L12 Cu3Ag (space group Pm-3m), +2% biaxial strain in the (001) plane; AM05; computed electronic band gap: 0.00 eV